First-principles data

Co-Ni-Ag compound CoNi4Ag3 in Cmmm by HSE06 (remark: doubtful: it includes the strain energy of another functional's geometry) → energy of mixing from Ni5Ag3 and Co5Ag3 in the Cmmm structure -16.33 meV/atom